Simulation summary

Crystal & Symmetry & Method & Remark & Formation energy [eV per atom] \\
\hline
CoAu₂In₂ & P3m1, no. 156 & WC & doubtful: it includes the strain energy of another functional's geometry & 0.0 \\
TiZrB2 & Amm2 & PBEsol & - & -0.8 \\